First-principles data

| Crystal | Symmetry | Functional | Calculated band gap [eV] |
|---|---|---|---|
| Gd8CuGa7O24 | P21/c | hybrid DFT (HSE06) | 2.69 |